At the DFT (r2SCAN) level, Pr4Ga2O9 (P21/c) shows an energy of formation of -3.12 eV/atom. At the r2SCAN+rVV10 level, N2S3O (Cc, No. 9) shows a volume of 18.1 Å³/atom. At the r2SCAN+U+rVV10 level, Na5CrBr8 (Cmmm, No. 65) shows an electron mass (along a) of 6.5 m_e, an electron mass (along b) of 13 m_e and an electron mass (along c) of 15 m_e. At the r2SCAN+rVV10 level, Ba2SrYS4 (P2/m, No. 10) shows a daylight through a 10 nm film of 96 %, a width of hyperbolic range of 0.00 eV and a mean interband ε2 from 800 to 2500 nm of 0.59.